Computed values

clean W(110) surface, dicarbonyl(methylcyclopentadienyl)(nitrosyl)molybdenum adsorbed on a full inhibitor layer of aniline (bound by aniline → C6H6N* + ½ H2; 2.7 per nm²), lateral cell area: 1.48 nm² by transition-state theory on rev-vdW-DF2//r2SCAN+rVV10 (remark: not checked against measurements; with estimated vibrations) -> Arrhenius activation energy Ea,des for desorption of the intact molecule, T = 250 °C 0.64 eV, base-10 logarithm of the rate constant for desorption of the intact molecule in s⁻¹ at 150 °C 10.2, base-10 logarithm of the rate constant for desorption of the intact molecule in s⁻¹ at 250 °C 11.7, base-10 logarithm of the rate constant for desorption of the intact molecule in s⁻¹ at 350 °C 12.7
bare (010) surface plane of NiSi (Pnma indexing, shortest cell edge along b), bis(ethylcyclopentadienyl)ruthenium adsorbed, lateral cell area: 1.13 nm² by transition-state theory on optB88-vdW//r2SCAN+rVV10 (remark: not checked against measurements; crowded by its periodic images; the adsorbed molecule has a nearly broken bond; the slab has a lower form) -> Arrhenius activation energy Ea,des for desorption of the intact molecule, T = 250 °C 1.95 eV, base-10 logarithm of the rate constant for desorption of the intact molecule in s⁻¹ at 150 °C -4.7, base-10 logarithm of the rate constant for desorption of the intact molecule in s⁻¹ at 250 °C -0.2, base-10 logarithm of the rate constant for desorption of the intact molecule in s⁻¹ at 350 °C 2.8, base-10 logarithm of the rate constant for desorption of the intact molecule in s⁻¹ at 450 °C 4.9
amorphous HfO2 with 6.7 OH per 100 Å² of surface, HfCl4 adsorbed on a full inhibitor layer of hexafluoroacetylacetone (enol) (bound by Hhfac + OH* → C5HO2F6* + H2O; 2.5 per nm²), less one molecule per cell,, lateral cell area: 1.19 nm² by transition-state theory on optB88-vdW//r2SCAN+rVV10 (remark: not checked against measurements; one patch of a glass that a learned potential made; the reference layer relaxed to a lower form; with estimated vibrations) -> Arrhenius activation energy Ea,des for desorption of the intact molecule, T = 250 °C 1.39 eV, base-10 logarithm of the rate constant for desorption of the intact molecule in s⁻¹ at 150 °C 0.5, base-10 logarithm of the rate constant for desorption of the intact molecule in s⁻¹ at 250 °C 3.7, base-10 logarithm of the rate constant for desorption of the intact molecule in s⁻¹ at 350 °C 5.9
bare amorphous Al2O3 substrate, (1-ethyl-1,4-cyclohexadiene)(ethylbenzene)ruthenium adsorbed, lateral cell area: 1.11 nm² by transition-state theory on HSE06-D3(BJ)//r2SCAN+rVV10 (remark: not checked against measurements; crowded by its periodic images; includes a rearrangement of the surface; one patch of a glass that a learned potential made) -> Arrhenius activation energy Ea,des for desorption of the intact molecule, T = 250 °C 1.82 eV, base-10 logarithm of the rate constant for desorption of the intact molecule in s⁻¹ at 150 °C -2.8, base-10 logarithm of the rate constant for desorption of the intact molecule in s⁻¹ at 250 °C 1.4, base-10 logarithm of the rate constant for desorption of the intact molecule in s⁻¹ at 350 °C 4.2, base-10 logarithm of the rate constant for desorption of the intact molecule in s⁻¹ at 450 °C 6.2
(110) face of molybdenum with a half monolayer of atomic oxygen adsorbed in threefold hollow positions (2×1 periodicity), tetrakis(dimethylamido)hafnium adsorbed on a full inhibitor layer of (dimethylamino)trimethylsilane (bound by SiMe3(NMe2) → SiC3H9* + C2H6N*; 1.1 per nm²), lateral cell area: 1.82 nm² by transition-state theory on optB88-vdW//r2SCAN+rVV10 (remark: not checked against measurements; it binds more strongly between the inhibitors; rates may be too high at low temperature; with estimated vibrations) -> Arrhenius activation energy Ea,des for desorption of the intact molecule, T = 250 °C 0.94 eV, base-10 logarithm of the rate constant for desorption of the intact molecule in s⁻¹ at 150 °C 7.9, base-10 logarithm of the rate constant for desorption of the intact molecule in s⁻¹ at 250 °C 10.1, base-10 logarithm of the rate constant for desorption of the intact molecule in s⁻¹ at 350 °C 11.5
amorphous SiO2 with 4.1 OH per 100 Å² of surface, trihydrido(trimethylamine)aluminium adsorbed on a full inhibitor layer of (dimethylamino)trimethylsilane (bound by SiMe3(NMe2) + H* → SiC3H9* + C2H7N; 2.8 per nm²), less one molecule per cell,, lateral cell area: 1.45 nm² by transition-state theory on r2SCAN+rVV10 (remark: not checked against measurements; one patch of a glass that a learned potential made; the slab has a lower form; with estimated vibrations) -> Arrhenius activation energy Ea,des for desorption of the intact molecule, T = 250 °C 0.51 eV, log10(ν_des / s⁻¹) for desorption of the intact molecule at 250 °C 16.4, base-10 logarithm of the rate constant for desorption of the intact molecule in s⁻¹ at 150 °C 10.3, base-10 logarithm of the rate constant for desorption of the intact molecule in s⁻¹ at 250 °C 11.5, base-10 logarithm of the rate constant for desorption of the intact molecule in s⁻¹ at 350 °C 12.2
clean Ru(0001) surface, HfCl4 adsorbed on a full inhibitor layer of (dimethylamino)dimethyl(3,3,3-trifluoropropyl)silane (bound by SiMe2(C2H4CF3)(NMe2) → SiC7H15NF3* + ½ H2; 1.9 per nm²), less one molecule per cell,, lateral cell area: 1.57 nm² by transition-state theory on rev-vdW-DF2//r2SCAN+rVV10 (remark: not checked against measurements; with estimated vibrations) -> Arrhenius activation energy Ea,des for desorption of the intact molecule, T = 250 °C 2.62 eV, base-10 logarithm of the rate constant for desorption of the intact molecule in s⁻¹ at 150 °C -13.6, base-10 logarithm of the rate constant for desorption of the intact molecule in s⁻¹ at 250 °C -7.6, base-10 logarithm of the rate constant for desorption of the intact molecule in s⁻¹ at 350 °C -3.6
bare Ge(100), with buckled dimers (p(2×2)), Si2H6 adsorbed, 1.28 nm² cell by transition-state theory on optB88-vdW//r2SCAN+rVV10 (remark: not checked against measurements) -> Arrhenius activation energy Ea,des for desorption of the intact molecule, T = 250 °C 0.47 eV, base-10 logarithm of the rate constant for desorption of the intact molecule in s⁻¹ at 150 °C 9.9, base-10 logarithm of the rate constant for desorption of the intact molecule in s⁻¹ at 250 °C 11.0, base-10 logarithm of the rate constant for desorption of the intact molecule in s⁻¹ at 350 °C 11.7, base-10 logarithm of the rate constant for desorption of the intact molecule in s⁻¹ at 450 °C 12.2
hydroxylated monoclinic ZrO2(-111) with 4.5 bridging OH nm⁻², tricarbonyl(cycloheptatriene)molybdenum adsorbed, lateral cell area: 1.33 nm² by transition-state theory on HSE06-D3(BJ)//r2SCAN+rVV10 (remark: not checked against measurements; a lower, reacted state exists; includes a rearrangement of the surface) -> Arrhenius activation energy Ea,des for desorption of the intact molecule, T = 250 °C 1.11 eV, base-10 logarithm of the rate constant for desorption of the intact molecule in s⁻¹ at 150 °C 5.4, base-10 logarithm of the rate constant for desorption of the intact molecule in s⁻¹ at 250 °C 7.9, base-10 logarithm of the rate constant for desorption of the intact molecule in s⁻¹ at 350 °C 9.6, base-10 logarithm of the rate constant for desorption of the intact molecule in s⁻¹ at 450 °C 10.8
wurtzite CoO(0001) with 5.7 bridging OH per nm² (a model of cobalt's native oxide), carrying the product of O-H* + RuCpEt(CO)2 → O-RuEt(CO)2* + CpH, H2 adsorbed, lateral cell area: 1.40 nm² by transition-state theory on HSE06-D3(BJ)//r2SCAN+rVV10 (remark: not checked against measurements) -> Arrhenius activation energy Ea,des for desorption of the intact molecule, T = 250 °C 0.05 eV, base-10 logarithm of the rate constant for desorption of the intact molecule in s⁻¹ at 150 °C 12.5, base-10 logarithm of the rate constant for desorption of the intact molecule in s⁻¹ at 250 °C 12.6, base-10 logarithm of the rate constant for desorption of the intact molecule in s⁻¹ at 350 °C 12.7, base-10 logarithm of the rate constant for desorption of the intact molecule in s⁻¹ at 450 °C 12.7
amorphous RuO2 film on Ru(0001) bearing 3.8 OH/nm² (model of the native oxide on Ru), tris(acetylacetonato)ruthenium adsorbed, lateral cell area: 1.57 nm² by transition-state theory on r2SCAN+rVV10 (remark: not checked against measurements; one patch of a glass that a learned potential made) -> Arrhenius activation energy Ea,des for desorption of the intact molecule, T = 250 °C 1.76 eV, log10(ν_des / s⁻¹) for desorption of the intact molecule at 250 °C 21.3, base-10 logarithm of the rate constant for desorption of the intact molecule in s⁻¹ at 150 °C 0.4, base-10 logarithm of the rate constant for desorption of the intact molecule in s⁻¹ at 250 °C 4.4, base-10 logarithm of the rate constant for desorption of the intact molecule in s⁻¹ at 350 °C 7.1, base-10 logarithm of the rate constant for desorption of the intact molecule in s⁻¹ at 450 °C 9.0
clean Pt(111) surface, (ethylcyclopentadienyl)(pyrrolyl)ruthenium adsorbed, lateral cell area: 1.07 nm² by transition-state theory on rev-vdW-DF2//r2SCAN+rVV10 (remark: this method missed its lab check on desorption; a lower, reacted state exists; its electronic state is in doubt) -> Arrhenius activation energy Ea,des for desorption of the intact molecule, T = 250 °C 1.86 eV, base-10 logarithm of the rate constant for desorption of the intact molecule in s⁻¹ at 150 °C -3.7, base-10 logarithm of the rate constant for desorption of the intact molecule in s⁻¹ at 250 °C 0.6, base-10 logarithm of the rate constant for desorption of the intact molecule in s⁻¹ at 350 °C 3.4, base-10 logarithm of the rate constant for desorption of the intact molecule in s⁻¹ at 450 °C 5.5
a-MoO3 with 4.1 OH/nm² (Mo native oxide model), tricarbonyl(trimethylenemethane)ruthenium adsorbed on a full inhibitor layer of butanethiol (bound by BuSH + OH* → C4H9S* + H2O; 4.1 per nm²), less one molecule per cell,, lateral cell area: 1.46 nm² by transition-state theory on optB88-vdW//r2SCAN+rVV10 (remark: not checked against measurements; one patch of a glass that a learned potential made; with estimated vibrations) -> Arrhenius activation energy Ea,des for desorption of the intact molecule, T = 250 °C 0.95 eV, base-10 logarithm of the rate constant for desorption of the intact molecule in s⁻¹ at 150 °C 6.3, base-10 logarithm of the rate constant for desorption of the intact molecule in s⁻¹ at 250 °C 8.4, base-10 logarithm of the rate constant for desorption of the intact molecule in s⁻¹ at 350 °C 9.9
clean Rh(111) surface, bis(ethylcyclopentadienyl)ruthenium adsorbed on a full inhibitor layer of butanethiol (bound by BuSH → C4H9S* + ½ H2; 7.0 per nm²), less one molecule per cell,, lateral cell area: 0.99 nm² by transition-state theory on optB88-vdW//r2SCAN+rVV10 (remark: not checked against measurements; its electronic state is in doubt; r2SCAN+rVV10's magnetism here may be an artefact; the reference layer relaxed to a lower form; with estimated vibrations) -> Arrhenius activation energy Ea,des for desorption of the intact molecule, T = 250 °C 0.81 eV, base-10 logarithm of the rate constant for desorption of the intact molecule in s⁻¹ at 150 °C 8.5, base-10 logarithm of the rate constant for desorption of the intact molecule in s⁻¹ at 250 °C 10.4, base-10 logarithm of the rate constant for desorption of the intact molecule in s⁻¹ at 350 °C 11.6
bare Cu(111), (cyclopentadienyl)tris(dimethylamido)hafnium adsorbed on a full inhibitor layer of thiophene (bound by thiophene → C4H3S* + ½ H2; 4.7 per nm²), less one molecule per cell,, 1.48 nm² cell by transition-state theory on optB88-vdW//r2SCAN+rVV10 (remark: not checked against measurements; the inhibitors move aside, over an unknown barrier; with estimated vibrations) -> Arrhenius activation energy Ea,des for desorption of the intact molecule, T = 250 °C 0.80 eV, base-10 logarithm of the rate constant for desorption of the intact molecule in s⁻¹ at 150 °C 9.5, base-10 logarithm of the rate constant for desorption of the intact molecule in s⁻¹ at 250 °C 11.4, base-10 logarithm of the rate constant for desorption of the intact molecule in s⁻¹ at 350 °C 12.6
native oxide of tungsten, modeled as amorphous WO3 with 4.1 OH per nm², HfCl4 adsorbed on a full inhibitor layer of trimethoxy(propyl)silane (bound by Si(nPr)(OMe)3 + H* → SiC5H13O2* + CH4O; 2.0 per nm²), lateral cell area: 1.46 nm² by transition-state theory on ωB97M-V//r2SCAN+rVV10 (remark: not checked against measurements; one patch of a glass that a learned potential made; with estimated vibrations) -> Arrhenius activation energy Ea,des for desorption of the intact molecule, T = 250 °C 1.01 eV, base-10 logarithm of the rate constant for desorption of the intact molecule in s⁻¹ at 150 °C 5.6, base-10 logarithm of the rate constant for desorption of the intact molecule in s⁻¹ at 250 °C 7.9, base-10 logarithm of the rate constant for desorption of the intact molecule in s⁻¹ at 350 °C 9.5
clean Co(0001) surface, HfCl4 adsorbed on a full inhibitor layer of trimethoxy(propyl)silane (bound by Si(nPr)(OMe)3 → SiC6H15O3* + ½ H2; 1.4 per nm²), less one molecule per cell,, lateral cell area: 1.47 nm² by transition-state theory on rev-vdW-DF2//r2SCAN+rVV10 (remark: not checked against measurements; the inhibitors move aside, over an unknown barrier; with estimated vibrations) -> Arrhenius activation energy Ea,des for desorption of the intact molecule, T = 250 °C 2.05 eV, base-10 logarithm of the rate constant for desorption of the intact molecule in s⁻¹ at 150 °C -6.9, base-10 logarithm of the rate constant for desorption of the intact molecule in s⁻¹ at 250 °C -2.2, base-10 logarithm of the rate constant for desorption of the intact molecule in s⁻¹ at 350 °C 0.9
NH2- and H-passivated Si(100)-(2×1) with one of each on every dimer and the NH2 groups lined up on a single side of the row, MoCl5 adsorbed on a full inhibitor layer of butanethiol (bound by BuSH + NH2* → C4H9S* + NH3; 3.4 per nm²), lateral cell area: 1.18 nm² by transition-state theory on rev-vdW-DF2//r2SCAN+rVV10 (remark: not checked against measurements; with estimated vibrations) -> Arrhenius activation energy Ea,des for desorption of the intact molecule, T = 400 °C 0.48 eV, base-10 logarithm of the rate constant for desorption of the intact molecule in s⁻¹ at 250 °C 11.9, base-10 logarithm of the rate constant for desorption of the intact molecule in s⁻¹ at 400 °C 13.0
amorphous Si3N4 with 4.3 NH2 and 4.3 NH per nm², bis(ethylcyclopentadienyl)ruthenium adsorbed on a full inhibitor layer of phenol (bound by phenol → C6H5O* + H*; 1.7 per nm²), 1.16 nm² cell by transition-state theory on ωB97M-V//r2SCAN+rVV10 (remark: not checked against measurements; one patch of a glass that a learned potential made; the slab has a lower form; with estimated vibrations) -> Arrhenius activation energy Ea,des for desorption of the intact molecule, T = 250 °C 1.09 eV, base-10 logarithm of the rate constant for desorption of the intact molecule in s⁻¹ at 150 °C 5.2, base-10 logarithm of the rate constant for desorption of the intact molecule in s⁻¹ at 250 °C 7.7, base-10 logarithm of the rate constant for desorption of the intact molecule in s⁻¹ at 350 °C 9.4
bare TiN(100), tricarbonyl(trimethylenemethane)ruthenium adsorbed on a full inhibitor layer of acetone (bound by acetone → C3H5O* + ½ H2; 3.4 per nm²), less one molecule per cell,, 1.78 nm² cell by transition-state theory on r2SCAN+rVV10 (remark: not checked against measurements; with estimated vibrations) -> Arrhenius activation energy Ea,des for desorption of the intact molecule, T = 250 °C 0.91 eV, log10(ν_des / s⁻¹) for desorption of the intact molecule at 250 °C 19.7, base-10 logarithm of the rate constant for desorption of the intact molecule in s⁻¹ at 150 °C 8.8, base-10 logarithm of the rate constant for desorption of the intact molecule in s⁻¹ at 250 °C 10.9, base-10 logarithm of the rate constant for desorption of the intact molecule in s⁻¹ at 350 °C 12.3
hydroxylated (0001) surface of wurtzite ZnO with 5.6 bridging OH groups per nm², HfCl4 adsorbed on a full inhibitor layer of (dimethylamino)trimethylsilane (bound by SiMe3(NMe2) + H* → SiC3H9* + C2H7N; 2.8 per nm²), less one molecule per cell,, lateral cell area: 1.44 nm² by transition-state theory on rev-vdW-DF2//r2SCAN+rVV10 (remark: not checked against measurements; the polar slab has an unscreened field; with estimated vibrations) -> Arrhenius activation energy Ea,des for desorption of the intact molecule, T = 250 °C 3.12 eV, base-10 logarithm of the rate constant for desorption of the intact molecule in s⁻¹ at 150 °C -19.2, base-10 logarithm of the rate constant for desorption of the intact molecule in s⁻¹ at 250 °C -12.1, base-10 logarithm of the rate constant for desorption of the intact molecule in s⁻¹ at 350 °C -7.3